Within r2SCAN+rVV10, BeSiSb2 (I-42d) is found to have a mean Bader basin volume (Be) of 3.5 Å³, a mean Bader basin volume (Si) of 21.4 Å³ and a mean Bader basin volume (Sb) of 36.2 Å³. Within DFT-r2SCAN, Ca3PtIn3Si2 (P-62m) is found to have a states at Fermi level with spin-orbit coupling of 0.26 per eV per atom.